Simulation summary

Q: What does PBEsol give for monoclinic Co3Fe (C2/m)?
A: The average distance from the Co site to its 12 nearest neighbors is 2.463 Å.